LiNaS [P4/nmm] (ion: Na, by: vacancy, directions: 1) was studied in HSE06 (on a learned potential's structures, which DFT didn't relax again where its forces were small, with any size correction from that potential's own relaxations, and in HSE06's lattice), where its migration barrier for Na by vacancies along the easiest path, by HSE06 equals 0.29 eV.
Within a search for hops corrected in HSE06 (with a learned potential, which alone relaxed some or all structures), VNa7O6 [P213] (ion: Na, by: vacancy, directions: 1) (remark: here with no correction for the supercell's size) is found to have a migration barrier for Na by vacancies along the easiest path, by HSE06 of 0.13 eV.